formula	space group	system	theory	result
MoPt₃Ni	#15	-	DFT (PBEsol)	electronic DOS in a window of about ±0.2 eV centered on the Fermi energy 0.964 states/eV per atom
Au₂In₂Sb	#156	at 3 GPa	DFT (PBEsol)	electronic DOS in a window of about ±0.2 eV centered on the Fermi energy 0.389 states/eV per atom
Fe₃Al₂Ge	#164	-	DFT (PBEsol)	electronic DOS in a window of about ±0.2 eV centered on the Fermi energy 0.922 states/eV per atom; spin polarization near the Fermi level -44.10 %; maximum local spin moment 0.406 Bohr magnetons; MCA energy (positive for easy-axis anisotropy) 0.000 meV/atom; magnetocrystalline anisotropy constant K (K > 0 for an easy axis) 0.006 MJ/m³; μ_orb of the most magnetic element 0.020 Bohr magnetons
UCuAs₂	#129	-	r2SCAN meta-GGA	electronic DOS in a window of about ±0.2 eV centered on the Fermi energy 0.657 states/eV per atom; spin polarization near the Fermi level 79.35 %; maximum local spin moment 2.366 Bohr magnetons
Zr3SSe3Te2	P3m1	-	DFT-LDA	electronic DOS in a window of about ±0.2 eV centered on the Fermi energy 0.249 states/eV per atom
Ti₂Nb₂MoNi	#99	+3% biaxial strain in the (110) plane	DFT (PBEsol)	electronic DOS in a window of about ±0.2 eV centered on the Fermi energy 1.020 states/eV per atom; strain energy Es 13.48 meV/atom; avg. in-plane stress (+ = tension) 4.581 GPa
TiRuNi₃Al₃	#38	+1.6% uniaxial strain along [100], other dimensions held	MS0	electronic DOS in a window of about ±0.2 eV centered on the Fermi energy 0.613 states/eV per atom
dhcp Al	-	-	r2SCAN meta-GGA	electronic DOS in a window of about ±0.2 eV centered on the Fermi energy 0.362 states/eV per atom; Fermi velocity averaged over the Fermi surface 13.54 10⁵ m/s
AgNiCuAl	#47	-	r2SCAN meta-GGA	electronic DOS in a window of about ±0.2 eV centered on the Fermi energy 0.405 states/eV per atom; Fermi velocity averaged over the Fermi surface 6.329 10⁵ m/s
Zr₂CoSi₂	#12	-0.75% uniaxial strain along [001]	r2SCAN meta-GGA	electronic DOS in a window of about ±0.2 eV centered on the Fermi energy 0.667 states/eV per atom; strain energy Es 0.735 meV/atom; stress along the uniaxial loading direction (positive for tension) -1.943 GPa
Nb₂VMo	#123	-	HSE06 hybrid DFT	electronic DOS in a window of about ±0.2 eV centered on the Fermi energy 0.984 states/eV per atom; Fermi velocity averaged over the Fermi surface 5.360 10⁵ m/s; elastic constant C11 320.0 GPa; elastic constant C12 166.4 GPa; elastic constant C13 157.8 GPa; elastic constant C33 300.5 GPa
Al4Ni3Ag	P-4m2	+0.8% uniaxial strain along [001]	DFT (PBEsol)	electronic DOS in a window of about ±0.2 eV centered on the Fermi energy 0.334 states/eV per atom; strain energy Es 0.377 meV/atom; stress along the uniaxial loading direction (positive for tension) 1.260 GPa
ordered InAs₀.₂Sb₀.₈	#166	-	vdW-DF2	electronic DOS in a window of about ±0.2 eV centered on the Fermi energy 0.660 states/eV per atom
Sr₂MoRhO₆	#148	-	optB88-vdW	electronic DOS in a window of about ±0.2 eV centered on the Fermi energy 0.379 states/eV per atom
Hf₂Si	#140	+3% uniaxial strain along [100], other dimensions held	OFR2	electronic DOS in a window of about ±0.2 eV centered on the Fermi energy 0.400 states/eV per atom; strain energy Es 12.87 meV/atom; stress along the uniaxial loading direction (positive for tension) 7.580 GPa
Co₄NiAl₅	#123	-	optB88-vdW	electronic DOS in a window of about ±0.2 eV centered on the Fermi energy 0.523 states/eV per atom
ErZrCo₂	#225	-	PBEsol+SOC	electronic DOS in a window of about ±0.2 eV centered on the Fermi energy 1.865 states/eV per atom; maximum local spin moment 2.427 Bohr magnetons; magnitude of the largest atomic orbital magnetic moment 3.047 Bohr magnetons
NbCrPt₆	#123	-	BEEF-vdW	electronic DOS in a window of about ±0.2 eV centered on the Fermi energy 0.775 states/eV per atom; spin polarization near the Fermi level 57.10 %; maximum local spin moment 3.235 Bohr magnetons
UNi4Zn	F-43m	+2.4% biaxial strain in the (001) plane, other dimensions held	r2SCAN+SOC	electronic DOS in a window of about ±0.2 eV centered on the Fermi energy 1.335 states/eV per atom; strain energy Es 18.11 meV/atom; avg. in-plane stress (+ = tension) 8.553 GPa
CrMnRh4Al2	P4/mmm	-	HSE06 hybrid DFT	electronic DOS in a window of about ±0.2 eV centered on the Fermi energy 0.236 states/eV per atom; spin polarization near the Fermi level 40.64 %; maximum local spin moment 4.231 Bohr magnetons
Hf₂LiNi₃Al₂	#156	on the lattice of Hf2PdNi3Al2	r2SCAN meta-GGA	electronic DOS in a window of about ±0.2 eV centered on the Fermi energy 0.544 states/eV per atom
Hf₃TaTi₄	#123	on the lattice of Hf3TaMn4	TM	electronic DOS in a window of about ±0.2 eV centered on the Fermi energy 1.392 states/eV per atom
Sc₄In₃Se	#65	on the lattice of Sc4In3Te	r2SCAN meta-GGA	electronic DOS in a window of about ±0.2 eV centered on the Fermi energy 0.675 states/eV per atom
V₅WRu₄	#123	-	r2SCAN+rVV10	electronic DOS in a window of about ±0.2 eV centered on the Fermi energy 1.146 states/eV per atom
Zn₂InSn₂	#139	-	r2SCAN-L	electronic DOS in a window of about ±0.2 eV centered on the Fermi energy 0.375 states/eV per atom
VHf₂TaSi₄	#47	-	r2SCAN meta-GGA	electronic DOS in a window of about ±0.2 eV centered on the Fermi energy 0.450 states/eV per atom
LaNi₂Sb₂	#139	-	r2SCAN meta-GGA	electronic DOS in a window of about ±0.2 eV centered on the Fermi energy 0.396 states/eV per atom
CuFeBi	#129	+0.8% uniaxial strain along [001]	HSE06 hybrid DFT	electronic DOS in a window of about ±0.2 eV centered on the Fermi energy 0.259 states/eV per atom; spin polarization near the Fermi level 2.99 %; maximum local spin moment 3.095 Bohr magnetons
BaIrIn2	Cmcm	+1% biaxial strain in the (001) plane, other dimensions held	DFT (PBEsol)	electronic DOS in a window of about ±0.2 eV centered on the Fermi energy 0.504 states/eV per atom; strain energy Es 1.252 meV/atom; avg. in-plane stress (+ = tension) 1.061 GPa
PdTe₅	#12	-	v2-sregTM	electronic DOS in a window of about ±0.2 eV centered on the Fermi energy 0.155 states/eV per atom
CoNiSi2	P21	+1.8% shear strain between [010] and [001]	r2SCAN meta-GGA	electronic DOS in a window of about ±0.2 eV centered on the Fermi energy 0.389 states/eV per atom; strain energy Es 1.163 meV/atom; shear component of the stress tensor 1.908 GPa
TmZnAl	#194	-	r2SCAN meta-GGA	electronic DOS in a window of about ±0.2 eV centered on the Fermi energy 1.823 states/eV per atom; spin polarization near the Fermi level -73.24 %; maximum local spin moment 1.570 Bohr magnetons